WMo (space group P21/m); DFT-r2SCAN; elastic stiffness C46: 20.7 GPa
KLiThSe3 (space group Cmcm); DFT-HSE06; computed Eg (direct): 3.16 eV; computed SOC-corrected band gap: 3.02 eV; computed direct band gap with SOC: 3.15 eV
C11H13NO (space group P21); DFT-HSE06; computed Eg (direct): 4.93 eV; computed SOC-corrected band gap: 4.73 eV
Tutton salt Rb2Mg(SeO4)2·6H2O; DFT-HSE06; computed bandgap energy: 6.24 eV
C12H14BrCuN2 (space group P-1); r2SCAN+rVV10; electron DOS mass mde: 4.6 m0; conduction band effective density of states Nc at 300 K: 2.5e+20 cm^-3; gap to the next-higher conduction band: 0.23 eV; hole density-of-states effective mass: 20 m0; NV (300 K): 2.2e+21 cm^-3; splitting of the top two valence bands: 0.00 eV
Tm3Os (space group Pnma); DFT-r2SCAN; Drude plasma frequency: 2.05 eV; RMS Fermi velocity: 2.57 ×10⁵ m/s; resistivity–mean free path product (ρλ): 32.8 ×10⁻¹⁶ Ω m²; min. plasma freq.: 2.01 eV; maximum Drude plasma frequency: 2.11 eV; ρλ product along the best axis: 31.1 ×10⁻¹⁶ Ω m²
La3ScSb5 (space group P63/mcm); r2SCAN+rVV10; absorptive part of the interband relative permittivity at 0.5 eV: 25; absorptive part of the interband relative permittivity at 0.75 eV: 13; absorptive part of the interband relative permittivity at 1 eV: 7.2; absorptive part of the interband relative permittivity at 1.25 eV: 8.6; absorptive part of the interband relative permittivity at 1.5 eV: 14; absorptive part of the interband relative permittivity at 2 eV: 17
La12AlSi5 (space group Immm); DFT-r2SCAN; unscreened free-electron (Drude) plasma energy: 1.50 eV; minimum Drude plasma frequency over polarization directions: 1.32 eV; energy of the lowest plasmon mode: 12.16 eV; localised surface plasmon Q factor (−ε1/ε2) for 633 nm light: 0.12; solar absorptance of an opaque sample: 42 %; luminous transmittance of a 10 nm thick film: 24 %
Mn4Co8GaSi3 (space group R-3m); DFT-r2SCAN; net magnetization: 1.19 Bohr magnetons per atom
Sr2IrNbO6 (space group P21/m); DFT-r2SCAN; [101]-direction electron mass: 0.76 m0; electron effective mass along b: 1.1 m0; electron effective mass along a direction 2° from [10−1]: 2.4 m0
Mn2IBr2F (space group P3m1); DFT-HSE06; computed Eg (direct): 3.48 eV; computed SOC-corrected band gap: 2.28 eV
Nb3VMo (space group C2/m); DFT-r2SCAN; compression modulus: 174 GPa
Ba5MnN5 (space group C2/m); DFT-r2SCAN; electron occupation of the 5p subshell per barium atom: 5.9; centroid of the occupied Ba 5p PDOS (E_VBM = 0): -13.36 eV; electron occupation of the 3d subshell per manganese atom: 5.0; centroid of the occupied Mn 3d PDOS (E_VBM = 0): -4.53 eV; electron occupation of the 2p subshell per nitrogen atom: 4.4; centroid of the occupied N 2p PDOS (E_VBM = 0): -2.76 eV
Hg3OCl2 (space group P-1); r2SCAN+rVV10; conduction-band effective mass: 1.40 m0
Sr3Au4Al2 (space group C2/m); DFT-r2SCAN; absorptive part of the interband relative permittivity at 0.5 eV: 75; absorptive part of the interband relative permittivity at 0.75 eV: 54; absorptive part of the interband relative permittivity at 1 eV: 33; absorptive part of the interband relative permittivity at 1.25 eV: 24; absorptive part of the interband relative permittivity at 1.5 eV: 17; absorptive part of the interband relative permittivity at 2 eV: 14
YMgRh4Al2 (space group P4/mmm); DFT-r2SCAN; mean Bader charge on yttrium atoms: 1.60 e; mean Bader charge on magnesium atoms: 1.60 e; mean Bader charge on rhodium atoms: -1.58 e; mean Bader charge on aluminum atoms: 1.57 e
La2AuZn16 (space group R3m); DFT-r2SCAN; CIE L*: 85; a*: -1; CIE b*: -1; chroma (C*ab): 1
CrNi3As4 (space group P2/m); DFT-r2SCAN; electron occupation of the 4p subshell per arsenic atom: 3.6; occupied As 4p band centre relative to EF: -4.15 eV
Ir2Ga9 (space group Pc); DFT-r2SCAN; ρλ along the worst axis: 45.2 ×10⁻¹⁶ Ω m²
MnPd3Cu4 (space group I4/mmm); DFT-r2SCAN; volume per atom: 13.2 Å3/atom
Mg2AsI (space group R-3m); DFT-HSE06; computed bandgap energy: 1.22 eV
Ca2CuF6 (space group Cmce); r2SCAN+U; ΔEf: -3.47 eV/atom
VTeSe4 (space group C2/m); r2SCAN+rVV10; shear modulus G: 19.3 GPa; Young's modulus (Y): 48.6 GPa; lateral contraction ratio ν: 0.26; ρ_calc: 5.54 g/cm3; bulk modulus: 27.2 GPa; AU: 5.5
NaSCN (space group Pnma); DFT-r2SCAN; average Bader volume of Na: 9.3 Å3; average Bader volume of C: 11.9 Å3; average Bader volume of N: 22.9 Å3; average Bader volume of S: 31.1 Å3
Sr5SnS6 (space group C2/m); r2SCAN+rVV10; elastic stiffness C44: 44.6 GPa; elastic stiffness C55: 44.6 GPa; elastic stiffness C66: 34.2 GPa; elastic stiffness C15: -14.5 GPa; elastic stiffness C25: 14.5 GPa; elastic stiffness C35: 0.0 GPa
Li2GaMoF8 (space group Cmmm); r2SCAN+U shifted to the HSE06 gap; na(589 nm): 1.56; refractive index at 589 nm for light polarized along b: 1.51; c-axis refractive index at 589 nm: 1.56
C13H11N3O2S (space group P-1); r2SCAN+rVV10; mean Bader charge on carbon atoms: 0.03 e; mean Bader charge on hydrogen atoms: 0.07 e; mean Bader charge on oxygen atoms: -1.36 e; mean Bader charge on nitrogen atoms: -0.54 e; mean Bader charge on sulfur atoms: 3.09 e
BaSnTe2 (space group P21/c); r2SCAN+rVV10 shifted to the HSE06 gap; refractive index in the long-wavelength limit: 3.09; high-frequency dielectric constant ε∞: 9.52; RI at 589 nm: 4.70; long-wavelength refractive-index anisotropy: 0.206; double refraction for 589 nm light: 1.885; direct-transition absorption onset at α = 1 × 10⁴ cm⁻¹: 2.00 eV
Cs2ZnZr2F12·6H2O (space group P21/c); DFT-r2SCAN; zz component of the Cs electric-field-gradient tensor in its principal axis system: 4.33 ×10²¹ V/m²; cesium electric field gradient (EFG) asymmetry parameter: 0.86; Cs quadrupolar coupling magnitude: 0.359 MHz; highest NQR transition frequency for Cs: 0.071 MHz; zz component of the Zn electric-field-gradient tensor in its principal axis system: 1.33 ×10²¹ V/m²; zinc electric field gradient (EFG) asymmetry parameter: 0.95
Mg3Au4Ga4 (space group Immm); DFT-r2SCAN; absorptive part of the interband relative permittivity at 0.5 eV: 102; absorptive part of the interband relative permittivity at 0.75 eV: 63; absorptive part of the interband relative permittivity at 1 eV: 44; absorptive part of the interband relative permittivity at 1.25 eV: 33; absorptive part of the interband relative permittivity at 1.5 eV: 27; absorptive part of the interband relative permittivity at 2 eV: 19
LiBiMnF6 (space group P-31c); r2SCAN+U; computed Eg (direct): 4.09 eV; computed SOC-corrected band gap: 2.94 eV
β-HfMo2O8; DFT-r2SCAN; shear modulus G: 48.4 GPa; Young's modulus (Y): 126 GPa; lateral contraction ratio ν: 0.30; ρ_calc: 5.83 g/cm3; bulk modulus: 98.4 GPa; AU: 1.5